DFT results

* Sr5CaMg2Ag4 (space group I4/mmm, no. 139): HISS DOS within ~0.4 eV of E_F 0.678 states/eV per atom
* Ti3CoRh2 (space group P4/mmm, no. 123): LDA (VWN) DOS within ~0.4 eV of E_F 1.247 states/eV per atom, maximum atom-resolved spin moment 0.000 Bohr magnetons